r2SCAN run on In6TeO12 (space group R-3), (10-11) surface, ending in InO2 over In, from the bulk band edges finished: IP = 7.3 eV